DFT results

With PBEsol on HSE06 geometries, we obtain for the Cd(Ga) defect in β-Ga2O3 (charge 0, spin 1/2, on the Ga site with 6 O at a mean 2.00 Å, about C1 symmetry, nucleus: Cd with 6 O at 2.11 to 2.26 Å, part of the defect, 2.17 Å from the atom with the most spin) a Voronoi spin population of the atom of 0.109 electrons.
With PBEsol on HSE06 geometries, we obtain for the Na(Mg)-Na(Mg) associate in MgO (Fm-3m, #225) (charge -1, spin 1/2, about C2v symmetry, nucleus: Mg with 6 O at 2.03 to 2.12 Å, 2.05 Å from the atom with the most spin, mean of 2 alike) (remark: HSE06, which gave the structure, may spread the hole too far) a ²⁵Mg nuclear quadrupole coupling constant of -3.97 MHz and a Voronoi spin population of the atom of -0.001 electrons.